Benchmark for fcc Ne

Band gap
- calculated, HSE06 hybrid DFT: 14.35 eV
- calculated, rev-vdW-DF2: 11.57 eV
- lab: 21.4 eV (solid, between occupied and unoccupied single-particle bands)

Density
- calculated, rev-vdW-DF2: 1.5 g/cm³
- lab: 1.51 g/cm³ (fcc)